With r²SCAN+U, we obtain for Ni5SiO4(BO3)2 (Pnma) a G of 92 GPa and an E of 239 GPa.